Simulation summary

Ca3Cu2Zn2P4 (P-3m1) by r2SCAN+rVV10 → bulk modulus 80 GPa
CuIn2Se3Br (Cm) by r2SCAN meta-GGA → formation energy -0.66 eV per atom